1. aluminum phosphide (001) with a titanium monosilicide overlayer: r²SCAN interface energy 0.81 J/m²
2. indium arsenide (100) with a cobalt distannide overlayer: r²SCAN interface energy 0.55 J/m²
3. silicon(100) with a titanium silicon carbide overlayer: r²SCAN interface energy 1.28 J/m²
4. 3C-SiC(100) with a ScCo2 overlayer: r²SCAN interface energy 1.59 J/m²
5. β-Ga2O3(-201) with an AuZn overlayer: r²SCAN interface energy 0.89 J/m²
6. C49-TiSi2 on InGaAs2(001): r²SCAN interface energy 0.44 J/m²
7. indium arsenide (110) with an iridium oxide overlayer: r²SCAN interface energy -1.39 J/m²
8. TiCu2Al on AlGaSb2(001): r²SCAN interface energy 0.96 J/m²
9. diamond(100) with a Ru2B3 overlayer: r²SCAN interface energy 3.77 J/m²
10. Ir2Si on F-terminated diamond(001): r²SCAN interface energy -2.21 J/m²
11. SiGe(100) with a nitinol overlayer: r²SCAN interface energy -0.27 J/m²
12. germanium(100) with a Zr3In overlayer: r²SCAN interface energy -0.42 J/m²
13. zinc oxide (0001) with a Rh2Ge overlayer: r²SCAN interface energy 1.38 J/m²
14. aluminum phosphide (001) with a MoNi3 overlayer: r²SCAN interface energy 0.79 J/m²
15. zinc oxide (10-10) with a TaPd2 overlayer: r²SCAN interface energy 0.85 J/m²
16. diamond(110) with a V3Rh overlayer: r²SCAN interface energy 3.34 J/m²